Q: What does PBEsol give for SrPbZrTiO6 (space group Pmm2) (remark: doubtful: it includes the strain energy of another functional's geometry)?
A: The energy of mixing ΔE_mix (reference states: SrPbTi₂O₆ and SrPbZr₂O₆, both in space group P4mm) is 0.577 meV/atom.